Computed values

With optB88-vdW, we obtain for the SnMg7(100) surface in I4/mmm, tetragonal (8.9 Å film) a work function of 3.2 eV.